Simulation summary

Crystal; Space group; System; Functional; Electron effective mass [m_e]; expt.
InScN2; P3m1, No. 156; +1% axial strain in the [1-100] direction; DFT (PBEsol); 0.20; -
Be4SeS3; P-43m; -; SCAN; 0.34; -
wurtzite silicon carbide; -; (10-10) plane strained biaxially by +2.4%; DFT (PBEsol); 0.36; unstrained SiC (alpha, wurtzite, P63mc): electron mass 0.6 m_e (300 K)
cubic cesium lead trifluoride; Pm-3m, No. 221; +0.75% axial strain in the [001] direction; DFT (PBEsol); 0.41; -
rock-salt rubidium hydride; -; -; DFT (PBE); 0.47; -
alpha-germanium(IV) nitride; -; -; r2SCAN meta-GGA; 0.26; -
cubic calcium titanium oxide; -; at 1.5 gigapascals; r2SCAN meta-GGA; 0.58; -
anti-Ruddlesden–Popper Ca4As2O; -; -; DFT (PBE); 0.27; -